DFT results

r2SCAN predicts that Al replacing Zn in Sc-Ru-Zn-Ga compound Sc4Ru2ZnGa [R-3m, #166] (1 in 4) has a density of states within about 0.4 eV of the Fermi level of 0.503 states/eV per atom.

HISS predicts that the Ru-Rh-Co compound RuRhCo [I4mm, #107] has a density of states within about 0.2 eV of the Fermi level of 0.526 states/eV per atom and a spin polarisation near the Fermi level of 32.57 %.

LDA gives the (10-10) surface plane of gallium aluminum carbide GaAl2C [P63/mmc, #194] (10.6 Å film) a work function of 4.3 eV.

PET-OMAD-S (machine-learned potential) predicts that the Zr-In compound Zr5In3 [Cmmm, #65] has a bulk modulus of 95 GPa.